amorphous InGaZnO4, O atom (bonded to 1 Ga and 3 Zn; 3.73 Å from the defect) at interstitial H (charge +1; as a hydroxyl; nearest metals Zn at 2.3 Å, Zn at 2.4 Å, Zn at 2.5 Å, In at 2.5 Å and In at 2.7 Å); DFT-r2SCAN (remark: such values missed their lab check; a learned potential made the glass); ¹⁷O quadrupolar coupling constant C_Q: -1.99 MHz; asymmetry ηQ of the quadrupole coupling tensor: 0.69
a-InGaZnO (In:Ga:Zn = 1:3:2), O atom (bonded to 1 In, 1 Ga and 2 Zn at 1.86 to 2.25 Å), defect-free quenched configuration #7; DFT-r2SCAN (remark: such values missed their lab check; a learned potential made the glass); ¹⁷O quadrupolar coupling constant C_Q: 3.34 MHz; asymmetry ηQ of the quadrupole coupling tensor: 0.87
gallium zinc oxide (amorphous, 5 Ga per 1 Zn), O atom (bonded to 3 Ga; 3.08 Å from the defect) at interstitial H (charge -1; as a hydroxyl; nearest metals Ga at 2.4 Å, Ga at 2.4 Å, Zn at 2.9 Å, Ga at 2.9 Å and Ga at 3.3 Å); LAK on r2SCAN geometries (remark: such values missed their lab check; a learned potential made the glass; metals trap two of the electrons, and in HSE06 such forms are almost never as stable as charge +1); ¹⁷O quadrupolar coupling constant C_Q: 5.26 MHz
a-InGaZnO (In:Ga:Zn = 1:4:1), O atom (bonded to 1 In, 2 Ga and 1 Zn; 2.69 Å from the defect) at interstitial H (charge -1; as H on metal; nearest metals Ga at 1.6 Å, Ga at 2.5 Å, In at 2.7 Å, Ga at 2.9 Å and Ga at 3.4 Å); LAK on r2SCAN geometries (remark: such values missed their lab check; a learned potential made the glass; usually not the lowest form at this charge); ¹⁷O quadrupolar coupling constant C_Q: 4.92 MHz
a-InGaZnO (In:Ga:Zn = 1:3:6), O atom (bonded to 1 In and 2 Ga; 3.55 Å from the defect) at interstitial H (charge -1; as a hydroxyl; nearest metals Zn at 2.4 Å, Zn at 2.5 Å, Ga at 2.8 Å, Ga at 2.9 Å and Zn at 2.9 Å); LAK on r2SCAN geometries (remark: such values missed their lab check; a learned potential made the glass; it may ionize in a larger cell; metals trap two of the electrons, and in HSE06 such forms are almost never as stable as charge +1); ¹⁷O quadrupolar coupling constant C_Q: 5.89 MHz
indium gallium oxide (amorphous, 1 In per 1 Ga), O atom (bonded to 4 In; 2.68 Å from the defect) at an O vacancy holding one H (charge +1; as H on metal; the missing O was bonded to 1 In and 2 Ga; nearest metals Ga at 1.8 Å, In at 2.0 Å, Ga at 2.7 Å, Ga at 3.0 Å and In at 3.2 Å); HSE06 on r2SCAN geometries (remark: such values missed their lab check; a learned potential made the glass); ¹⁷O quadrupolar coupling constant C_Q: 2.10 MHz
a-InGaZnO (In:Ga:Zn = 4:1:1), O atom (bonded to 3 In and 1 Ga; 2.98 Å from the defect) at an O vacancy (charge +2; the missing O was bonded to 3 In and 1 Ga; nearest metals In at 2.2 Å, In at 2.4 Å, Ga at 2.6 Å, In at 2.8 Å and In at 3.8 Å); DFT-r2SCAN (remark: such values missed their lab check; a learned potential made the glass); ¹⁷O quadrupolar coupling constant C_Q: 2.26 MHz; asymmetry ηQ of the quadrupole coupling tensor: 0.25
amorphous In-Ga-Zn oxide (In:Ga:Zn = 2:2:1), O atom (bonded to 4 In at 2.13 to 2.23 Å), defect-free, quenched sample 5; HSE06 on r2SCAN geometries (remark: such values missed their lab check; a learned potential made the glass); ¹⁷O quadrupolar coupling constant C_Q: 2.62 MHz
a-InGaZnO (In:Ga:Zn = 1:1:2), O atom (bonded to 1 In, 1 Ga and 2 Zn; 3.41 Å from the defect) at interstitial H (charge -1; as a hydroxyl; nearest metals Zn at 2.6 Å, Zn at 2.6 Å, Ga at 2.6 Å, Ga at 2.6 Å and In at 2.9 Å); HSE06 on r2SCAN geometries (remark: such values missed their lab check; a learned potential made the glass; metals trap two of the electrons, and in HSE06 such forms are almost never as stable as charge +1; includes a lasting rearrangement of the glass); ¹⁷O quadrupolar coupling constant C_Q: 3.96 MHz
a-InGaZnO (In:Ga:Zn = 2:1:3), O atom (bonded to 1 Ga and 3 Zn; 2.73 Å from the defect) at interstitial H (charge -1; as H on metal; nearest metals Ga at 1.6 Å, Ga at 2.0 Å, Zn at 2.6 Å, Zn at 3.1 Å and In at 3.3 Å); DFT-r2SCAN (remark: such values missed their lab check; a learned potential made the glass; usually not the lowest form at this charge); ¹⁷O quadrupolar coupling constant C_Q: 2.32 MHz; asymmetry ηQ of the quadrupole coupling tensor: 0.67
a-InGaZnO (In:Ga:Zn = 4:2:3), O atom (bonded to 1 In, 1 Ga and 1 Zn; 3.47 Å from the defect) at an O vacancy (charge 0; the missing O was bonded to 2 In and 2 Zn; nearest metals In at 2.1 Å, Zn at 2.1 Å, Zn at 2.6 Å, In at 3.2 Å and In at 3.5 Å); HSE06 on r2SCAN geometries (remark: such values missed their lab check; a learned potential made the glass; it may ionize in a larger cell; includes a lasting rearrangement of the glass); ¹⁷O quadrupolar coupling constant C_Q: 5.01 MHz
a-InGaZnO (In:Ga:Zn = 5:1:3), O atom (bonded to 3 In and 1 Zn; 2.93 Å from the defect) at interstitial H (charge +1; as a hydroxyl; nearest metals Zn at 2.4 Å, In at 2.7 Å, Ga at 2.8 Å, In at 2.8 Å and Zn at 3.0 Å); LAK on r2SCAN geometries (remark: such values missed their lab check; a learned potential made the glass); ¹⁷O quadrupolar coupling constant C_Q: 2.55 MHz